GdPt2Ge2(100) slab in P4/nmm, no. 129, 4.3 Å film by r²SCAN → work function 4.01 eV
Y2PtTe, (11-20)-oriented film, about 10 Å thick (on the ordered crystal's own axes), with Sn for the outermost Pt by HSE → work function 3.81 eV
Sc2Pt2In(100) slab in P4/mbm, no. 127, 11.3 Å film by BEEF-vdW → work function 3.67 eV
CaYAuSn(110) slab in F-43m, no. 216, 12.9 Å film by r²SCAN → work function 3.38 eV
RbSb in P21/c, (010) surface, 14.3 Å film by WC → work function 2.53 eV
BaAg4As2(001) slab in P42/mnm, no. 136, 6.4 Å film by HISS → work function 4.19 eV
WPd4(001) slab in I4/m, no. 87, 3.8 Å film by r²SCAN → work function 5.02 eV
BaSr3Pd(100) slab in I4mm, no. 107, 12.1 Å film by HSE → work function 2.48 eV
Co3PtNi3 in P63/m, (0001) surface, 10.2 Å film by r²SCAN+rVV10 → work function 5.08 eV
Au5Cu4Ga2(100) slab in C2/m, no. 12, 12.8 Å film by LDA → work function 4.78 eV
Ti3In3Al2 in P-62m, (10-10) surface, 19.2 Å film by HSE → work function 3.91 eV
Y4ScAu5(110) slab in P4/mmm, no. 123, 9.9 Å film by GGA-PBEsol → work function 3.41 eV
MnPt2Se6, Se-site As (AsSe) (next to 1 Mn and 2 Pt) in a sheet, 1 in 18 by HSE → work function 5.71 eV
Sr2Pd2Bi3 in C2/m, (100) surface, 10.6 Å film by HSE → work function 3.16 eV
PtPd2Te3Se3(11-20) slab in P3m1, no. 156, 7.8 Å film by BEEF-vdW → work function 5.03 eV
TaNi4Ga(100) slab in C2/m, no. 12, 6.4 Å film by r²SCAN+rVV10 → work function 4.86 eV